{"formula": "zinc-blende SiGe", "sg": "F-43m", "case": "P on Ge's site next to P on Si's site, an ordered alloy, charge +1, spin 1/2, about C3v symmetry, nucleus: P with 3 Ge at 2.38 Å and 1 P at 2.68 Å, part of the defect and with the most spin", "xc": "HSE06", "net spin within the atom's Voronoi cell [electrons]": 0.308, "l = 0 projected spin population in the atom's PAW sphere [electrons]": 0.054, "p contribution to the site's PAW-sphere spin magnetisation [electrons]": 0.153, "d-orbital spin population in the atom's PAW sphere [electrons]": 0.001}
{"formula": "HfO2", "sg": "Pca21", "case": "Ta_Hf-Mg_Hf associate, charge -2, spin 1/2, about C1 symmetry, nucleus: Ta with 7 O at 1.94 to 2.40 Å, part of the defect and with the most spin", "xc": "PBEsol on HSE06 geometries", "remark": "the electron may be partly the host's own", "net spin within the atom's Voronoi cell [electrons]": 0.599}
{"formula": "ordered Hf0.5Zr0.5O2", "sg": "Pc", "case": "S_O center, polar orthorhombic phase, Hf and Zr in alternate (001) planes, charge -1, spin 1/2, on the O site with 1 Hf and 2 Zr at a mean 2.11 Å, about C1 symmetry, nucleus: Zr with 7 O at 2.09 to 2.22 Å, 3.19 Å from the atom with the most spin", "xc": "PBEsol on HSE06 geometries", "net spin within the atom's Voronoi cell [electrons]": 0.174}
{"formula": "rutile SnO2", "case": "In_Sn-In_Sn associate, charge 0, spin 1, about Cs symmetry, nucleus: Sn with 6 O at 2.01 to 2.18 Å, 3.96 Å from the atom with the most spin", "xc": "DD-PBE0 on HSE06 geometries", "net spin within the atom's Voronoi cell [electrons]": -0.006}
{"formula": "Si", "case": "Pt_Si-Ga_Si associate, charge 0, spin 1/2, about Cs symmetry, nucleus: Si with 3 Si at 2.34 to 2.36 Å and 1 Pt at 2.35 Å, 2.35 Å from the atom with the most spin", "xc": "DD-PBE0 on HSE06 geometries", "net spin within the atom's Voronoi cell [electrons]": 0.190}
{"formula": "Ge", "case": "S_Ge-Bi_Ge associate, at the measured lattice, charge 0, spin 1/2, about Cs symmetry, nucleus: Ge with 4 Ge at 2.45 Å, 4.0 Å from the atom with the most spin, mean of 2 alike", "xc": "PBEsol on HSE06 geometries", "remark": "this charge is never the stable one; sensitive to the k-mesh", "net spin within the atom's Voronoi cell [electrons]": 0.037}
{"formula": "4H-SiC", "sg": "P63mc", "case": "H_i-Ti_Si associate, 4H polytype, charge 0, spin 1/2, on the quasi-cubic site of Si, about Cs symmetry, nucleus: Ti with 1 H at 1.78 Å and 5 C at 1.98 to 2.55 Å, part of the defect and with the most spin", "xc": "DD-PBE0 on HSE06 geometries", "remark": "this charge is never the stable one", "net spin within the atom's Voronoi cell [electrons]": 0.719}
{"formula": "A-La2O3", "case": "V_O-N_O associate, charge 0, spin 1/2, on the O site with 6 La at a mean 2.73 Å and the O site with 4 La at a mean 2.39 Å, about Cs symmetry, nucleus: La with 1 N at 2.33 Å and 5 O at 2.33 to 2.84 Å, 4.09 Å from the atom with the most spin, mean of 2 alike", "xc": "DD-PBE0 on HSE06 geometries", "net spin within the atom's Voronoi cell [electrons]": 0.115}